Computed values

interstitial Na in amorphous MoN (relaxed from the largest voids, mean over sites) was studied in RPBE on r2SCAN geometries (remark: not checked against measurements; a learned potential made the glass; the glass settled further at some sites), where its solution energy (against bulk Na) equals 0.45 eV.
Within PBEsol on r2SCAN geometries, an interstitial Ir in OSG (SiCOH) (a quarter of bridging linkages CH₂) (charge +1, Fermi level at mid-gap, mean over cells' lowest sites) (remark: not checked against measurements; the glass is a bond-switching model) is found to have a solution energy (against bulk Ir) of 4.43 eV and a solution energy (against a free Ir atom) of -3.95 eV.